DFT results

We ran DFT-PBEsol on ordered Cd₀.₂₅Zn₀.₇₅S₀.₇₅Te₀.₂₅ [P3m1] and found that its volume is 22.7 Å3/atom.

We ran rev-vdW-DF2 on YRhAuAg [Pmmm] and found that its volume is 18.1 Å3/atom.

We ran DFT-r2SCAN on CsBr₂ [C2/m] and found that its volume is 45.3 Å3/atom.

When Tl₂ZrF₆ [P3̄m1] ((0001) biaxial strain, ε = +1%) is calculated with vdW-DF2, the volume is 18.2 Å3/atom.

We ran r2SCAN+D3(BJ) on Ta₂HfSi₃C₆ [P3m1] and found that its volume is 12.4 Å3/atom.

We ran DFT (LDA) on Ta3NbCN3 [Pm] and found that its volume is 10.6 Å3/atom.

When ordered CuBS₀.₅Te₁.₅ [C2] is calculated with DFT-r2SCAN, the volume is 19.5 Å3/atom.

We ran DFT-PBEsol on Co₂Ni₄Pt₃ [C2/m] and found that its volume is 12.3 Å3/atom.

We ran DFT-PBEsol on HfRuCoP2 [I-4m2] and found that its volume is 13.3 Å3/atom.

We ran PET-OMat-S (machine-learned potential) on ordered HgS₀.₅Se₀.₅ [P4̄m2] and found that its volume is 28.9 Å3/atom.

We ran MACE-MPA-0 (machine-learned potential) on Sn2GeSe3 [P3m1] (-1.6% biaxial strain in the (11-20) plane) and found that its volume is 25.4 Å3/atom.

We ran DFT-HSE06 on Na₃AsSe₄ [I4̄3m] and found that its volume is 25.2 Å3/atom.